{"formula": "hexagonal AsMn2Te", "sg": "No. 187", "xc": "r2SCAN", "net moment [μB/atom]": 0.0}
{"formula": "tetragonal Al3Ir4Mn2", "sg": "No. 139", "xc": "r2SCAN", "energy of formation [eV/atom]": -0.8}
{"formula": "Ni4Pd3Cu", "sg": "P4mm", "xc": "r2SCAN", "largest atomic moment [μB]": 0.92, "magnetisation [T]": 0.44, "size of the spin polarisation at Fermi level [%]": 63, "lead of parallel spins over the best other order [meV per magnetic atom]": 8}
{"formula": "YFeCuGe2", "sg": "P21/m", "case": "(001) surface", "xc": "PBEsol", "surface energy [J/m2]": 1.5}
{"formula": "CuZnFe4O8", "sg": "F-43m", "xc": "r2SCAN+U", "density [g/cm³]": 5.32, "energy above competing phases [meV/atom]": 53}
{"formula": "tetragonal Co2Ga3", "sg": "No. 139", "xc": "r2SCAN", "bulk modulus [GPa]": 126}
{"formula": "CuAu-ordered AsGa2Sb(210) surface", "xc": "r2SCAN+rVV10", "surface energy [J/m2]": 0.8}
{"formula": "B2 FeV", "xc": "r2SCAN", "energy of formation [eV/atom]": -0.1}
{"formula": "rhombohedral In4N5Y", "sg": "No. 160", "xc": "r2SCAN", "energy of formation [eV/atom]": -0.4}
{"formula": "Ru2AgP3", "sg": "Cmc21", "case": "no spin", "xc": "r2SCAN+rVV10", "calculated band gap [eV]": 0.0}
{"formula": "CsTlGe2Te3", "sg": "P213", "xc": "HSE06", "calculated least direct gap [eV]": 1.74, "calculated band gap with spin-orbit coupling [eV]": 1.45}
{"formula": "orthorhombic IrO5P2", "sg": "No. 63", "xc": "r2SCAN+rVV10", "volume [Å³/atom]": 12}
{"formula": "tetragonal AgHg2InTe4", "sg": "No. 82", "xc": "r2SCAN+rVV10", "density [g/cm³]": 6.91, "energy above competing phases [meV/atom]": 3, "cohesive energy [eV/atom]": 2.41, "states at Fermi level [per eV per atom]": 0.00}
{"formula": "tetragonal BrCl10Cs4ISb2", "sg": "No. 123", "xc": "HSEsol", "calculated band gap with spin-orbit coupling [eV]": 0.76, "density [g/cm³]": 3.70, "energy above competing phases [meV/atom]": 11}
{"formula": "BaW2O7", "sg": "P21/c", "xc": "r2SCAN", "energy of formation [eV/atom]": -2.6}
{"formula": "calcite-type strontium carbonate(10-17) surface", "xc": "r2SCAN", "surface energy [J/m2]": 0.5}
{"formula": "orthorhombic Cu7Sn", "sg": "No. 59", "case": "non-spin-polarized", "xc": "r2SCAN", "density [g/cm³]": 9.18, "cohesive energy [eV/atom]": 3.78, "states at Fermi level [per eV per atom]": 0.289}
{"formula": "hexagonal IrU2Zn3", "sg": "No. 194", "xc": "r2SCAN", "largest atomic moment [μB]": 2.32, "magnetisation [T]": 0.00, "size of the spin polarisation at Fermi level [%]": 0.00, "lead of parallel spins over the best other order [meV per magnetic atom]": -25}
{"formula": "monoclinic Cu3Li5Mn4O12", "sg": "No. 12", "xc": "r2SCAN+U", "shear modulus [GPa]": 70, "Young's modulus [GPa]": 177}
{"formula": "hexagonal La3PtRh2", "sg": "No. 194", "case": "at: M", "xc": "PET-MAD, harmonic, on a structure that the potential relaxed and DFT didn't", "lowest optical phonon at Γ (negative if imaginary) by a learned potential [cm⁻¹]": 32, "highest phonon at Γ without the LO shift by a learned potential [cm⁻¹]": 155, "lowest phonon among the waves that double the cell (negative if imaginary) by a learned potential [cm⁻¹]": 18, "most imaginary phonon (negative, or 0 if there is none) by a learned potential [cm⁻¹]": 0, "top of the phonon spectrum by a learned potential [cm⁻¹]": 155, "mean phonon frequency by a learned potential [cm⁻¹]": 98}
{"formula": "stannite Cu2HgSiTe4", "sg": "I-42m", "xc": "r2SCAN+rVV10", "volume [Å³/atom]": 28}
{"formula": "Zn2Ti3O8", "sg": "P21", "xc": "r2SCAN", "electronic permittivity by r2SCAN": 3.57}
{"formula": "monoclinic CdMgO3Zn", "sg": "No. 6", "xc": "r2SCAN", "energy of formation [eV/atom]": -1.8}
{"formula": "rhombohedral Ag2Lu6O42Rb6SnSr6Te7", "sg": "No. 148", "xc": "HSE06", "calculated band gap [eV]": 3.3}
{"formula": "tetragonal Ge2Sn3", "sg": "No. 82", "xc": "r2SCAN", "energy of formation [eV/atom]": 0.0}
{"formula": "tetragonal As2AuP", "sg": "No. 122", "case": "start: HSE06", "xc": "G₀W₀@HSE06 with spin-orbit coupling", "margin of the class by G0W0 [eV]": 0.59, "inversion energy by G0W0 (negative if inverted) [eV]": -1.03, "lasting inversion energy by G0W0 [eV]": -0.59}
{"formula": "Ga2Te", "sg": "C2/m", "xc": "r2SCAN+rVV10", "volume [Å³/atom]": 27}
{"formula": "triclinic Cu2NiO5Te", "sg": "No. 2", "xc": "r2SCAN+U", "density [g/cm³]": 5.96}
{"formula": "monoclinic O7Zr3", "sg": "No. 14", "xc": "r2SCAN+rVV10", "calculated least direct gap [eV]": 3.42}
{"formula": "chalcopyrite MgSiAs2", "sg": "I-42d", "xc": "r2SCAN+rVV10", "net moment [μB/atom]": 0.0}
{"formula": "AlP3O6F6", "sg": "R-3c", "xc": "r2SCAN+rVV10", "net moment [μB/atom]": 0.0}
{"formula": "orthorhombic Mg3O2Se", "sg": "No. 36", "xc": "r2SCAN+rVV10", "volume [Å³/atom]": 15}